We ran PET-OMAD-S (machine-learned potential) on NaAlAsH (P63mc) (+2% uniaxial strain along [11-20], other dimensions held) and found that its strain-induced change in total energy is 2.090 meV atom⁻¹ and its uniaxial normal stress (compression negative) is 1.800 GPa.
We ran HSE12 on Cs2SrZn2S4 (C2/m) and found that its theoretical band gap Eg is 3.8 eV.
When BiSc2SbSe4Te2 (Cm, no. 8) is calculated with LDA (remark: doubtful), the electron effective mass m* is 0.78 m_0.
When MgRhPtAl (F-43m) is calculated with r2SCAN, the electronic density of states near the Fermi level (within about 0.2 eV) is 0.444 states/eV per atom, the average band velocity magnitude at EF is 4.825 10⁵ m/s, the isotropically averaged Drude plasma energy is 5.447 eV and the ρ0λ averaged over transport directions is 14.23 10⁻¹⁶ Ω m².
We ran r2SCAN on Ti3NbCN3 (P4/mmm) (on the lattice of Ti3HfCN3) and found that its mean nearest-neighbor separation is 2.167 Å and its mean distance between the niobium site and the 6 closest atoms is 2.174 Å.
We ran BLYP on BaCa (P4/mmm) and found that its mean atomic volume is 51 Å³ per atom.
We ran MACE-MPA-0 (machine-learned potential) on indium vanadate-V ((001) biaxial strain, ε = +3%) and found that its strain-induced change in total energy is 13.81 meV atom⁻¹ and its mean in-plane stress σ∥ (positive = tensile) is 6.013 GPa.
When TaWNb (Amm2) is calculated with HSE06, the E_form is 0.0 eV atom⁻¹.
We ran GW (G0W0 from HSE06) on AlInSc2N4 (Pm, no. 6) and found that its theoretical band gap Eg is 3.1 eV.
When Ru2MgGe2 (I4/mmm, no. 139) is calculated with MACE-MPA-0 (machine-learned potential), the mean atomic volume is 17 Å³ per atom.
We ran HSE06 on ordered Si0.4375Ge0.5625 (P3m1, no. 156) and found that its theoretical band gap Eg is 0.8 eV.
We ran PET-MAD-S 1.6+D3(BJ) (machine-learned potential) on Ga4Al4TeSe7 (P3m1) (+2% uniaxial strain along [11-20], other dimensions held) and found that its frequency of the lowest Γ-point optical mode (negative values denote imaginary frequencies) is 11.45 cm⁻¹.
When In2Ba6ON (Fm-3m, no. 225) is calculated with MACE-MPA-0 (machine-learned potential), the E_form is -0.8 eV atom⁻¹.
We ran PBEsol on PdRb2S2 (Immm, no. 71) (+1% axial strain along [100] at fixed cross-section) and found that its strain-induced change in total energy is 0.825 meV atom⁻¹ and its uniaxial normal stress (compression negative) is 1.028 GPa.
We ran PBEsol on V6Mo3MnCr2 (Cmmm) and found that its electronic density of states near the Fermi level (within about 0.4 eV) is 0.763 states/eV per atom, its Hill shear modulus is 83.93 GPa, its isotropic Young's modulus in the Voigt–Reuss–Hill (VRH) scheme is 225.8 GPa, its highest Γ-point phonon frequency of the simulation cell is 337.9 cm⁻¹, its V2MoCr–V2MoMn mixing energy (P4/mmm endmembers as reference) is -6.382 meV atom⁻¹ and its VRH Poisson's ratio is 0.345.
When CaBaLi2As2 (P-3m1, no. 164) is calculated with LDA (remark: doubtful), the one-third of the trace of the high-frequency dielectric tensor is 10.07 and the mean long-wavelength refractive index is 3.174.